Simulation summary

Formula, Symmetry, Case, Theory, Remark, Result
Al5P3As2, No. 44, -, GGA-PBE, -, harmonic mean of the directional hole effective masses 0.307 m0
Cd6Se3Te2S, No. 8, -, vdW-DF-C09, -, harmonic mean of the directional hole effective masses 0.187 m0
HfSnGeSi3N8, Pm, -, GGA-PBE, doubtful, harmonic mean of the directional hole effective masses 1.620 m0
Cd2Zn2SeS3, No. 42, -, PW91, -, harmonic mean of the directional hole effective masses 0.297 m0
SnBiSbTe4, No. 12, -, r2SCAN+rVV10, -, harmonic mean of the directional hole effective masses 0.150 m0
In3GaAl4P6As2, No. 6, -, PBE+D3, -, harmonic mean of the directional hole effective masses 0.238 m0
HfSSe, No. 156, "isolated sheet, number of layers: 2", r²SCAN, -, harmonic mean of the directional hole effective masses 0.230 m0
As4S3Se3, Cm, -, r2SCAN+rVV10, doubtful, harmonic mean of the directional hole effective masses 0.352 m0
HgZn3Te2Se2, Cm, -, revPBE, -, harmonic mean of the directional hole effective masses 0.159 m0
InGa3As4, Amm2, -, r²SCAN, -, harmonic mean of the directional hole effective masses 0.080 m0
Y3TlZnAs4, No. 215, -, GLLB-SC, -, harmonic mean of the directional hole effective masses 0.740 m0
YSc3In2N6, Pmm2, -, GGA-PBEsol, doubtful, harmonic mean of the directional hole effective masses 0.615 m0
MoW2O9, No. 164, -, r²SCAN, doubtful, harmonic mean of the directional hole effective masses 1.668 m0
Cd3HgSTe2Se, Cm, -, r²SCAN, -, harmonic mean of the directional hole effective masses 0.166 m0; modulus of rigidity (Hill average) 14.13 GPa; E_Hill 38.44 GPa; max. Γ phonon freq. (computed cell) 245.8 1/cm; Poisson's ratio from the Hill-averaged bulk and shear moduli 0.360; polycrystalline longitudinal sound velocity 3.276 km s⁻¹
rhombohedral tungsten disulphide, -, "isolated sheet, 1 layer thick", r2SCAN+D3(BJ), doubtful, harmonic mean of the directional hole effective masses 0.395 m0
Al5P2As3, No. 160, -, vdW-DF2, -, harmonic mean of the directional hole effective masses 0.325 m0
ScAlCl6, No. 148, -, GGA-PBE, -, harmonic mean of the directional hole effective masses 0.876 m0
Ba2SrHfTi2O9, Cmmm, -, GGA-PBEsol, doubtful, harmonic mean of the directional hole effective masses 1.196 m0
Zn6Se3Te2S, No. 1, -, GGA-PBEsol, -, harmonic mean of the directional hole effective masses 0.410 m0; modulus of rigidity (Hill average) 32.68 GPa; E_Hill 84.36 GPa; max. Γ phonon freq. (computed cell) 280.6 1/cm; excess enthalpy over a mechanical mixture of P2 Zn2SeTe and P2 Zn2SeS 10.99 meV per atom; Poisson's ratio from the Hill-averaged bulk and shear moduli 0.291
Sn2S3Se, No. 8, -, r2SCAN+rVV10, -, harmonic mean of the directional hole effective masses 0.593 m0
La3ScCo4Te4, No. 215, -, GGA-PBE, -, harmonic mean of the directional hole effective masses 1.663 m0
YSiGeTaO8, No. 119, -, GGA-PBE, -, harmonic mean of the directional hole effective masses 2.610 m0; excess enthalpy over a mechanical mixture of I-4m2 YSi2TaO8 and I-4m2 YGe2TaO8 11.28 meV per atom
orthorhombic perovskite barium zirconium trisulfide, -, -, r²SCAN, doubtful, harmonic mean of the directional hole effective masses 0.406 m0
SnSiO4, No. 69, -, GGA-PBEsol, doubtful, harmonic mean of the directional hole effective masses 1.541 m0
ScInAlGaO6, No. 146, -, GGA-PBEsol, doubtful, harmonic mean of the directional hole effective masses 2.190 m0
Hf2ZrTiN4Br4, No. 42, -, SCAN, doubtful, harmonic mean of the directional hole effective masses 0.571 m0
Si3Ge3N8, No. 5, -, GLLB-SC, doubtful, harmonic mean of the directional hole effective masses 1.520 m0
ScAl3O6, Cm, -, GGA-PBEsol, -, harmonic mean of the directional hole effective masses 2.152 m0
Cd4HgTe5, No. 44, -, GGA-PBE, -, harmonic mean of the directional hole effective masses 0.108 m0
Cd2As3P, No. 5, -, r²SCAN, doubtful, harmonic mean of the directional hole effective masses 0.219 m0
Sc2Al3GaN6, No. 8, -, GGA-PBEsol, -, harmonic mean of the directional hole effective masses 0.635 m0; excess enthalpy over a mechanical mixture of C2/m Sc5GaN6 and C2/m Al5GaN6 85.52 meV per atom
In3Al2GaN6, No. 8, -, PBE+D3(BJ), -, harmonic mean of the directional hole effective masses 0.395 m0; excess enthalpy over a mechanical mixture of Cm InGaN2 and Cm InAlN2 -5.407 meV per atom